amorphous indium silicon oxide (In:Si = 14:1 in atomic ratio) with interstitial hydrogen (model 3 (152 atoms/cell)) was studied in HISS + transition-state theory with r²SCAN prefactors (remark: a learned potential made the glass; the activation energy is too high, to judge by measurements on In-Ga-Zn oxides), where its activation energy for defect diffusion (charge +1, 100–400 °C) equals 1.28 eV and its log10 of the diffusion prefactor in cm²/s (charge +1, 100 to 400 °C) equals -1.3.
Within DD-PBE0 + transition-state theory with r²SCAN prefactors, amorphous indium tungsten oxide (In:W = 14:1 in atomic ratio) with interstitial hydrogen (model 4 (156 atoms/cell)) (remark: a learned potential made the glass; the activation energy is too high, to judge by measurements on In-Ga-Zn oxides) is found to have an activation energy for defect diffusion (charge +1, 100–400 °C) of 1.01 eV and a log10 of the diffusion prefactor in cm²/s (charge +1, 100 to 400 °C) of -2.5.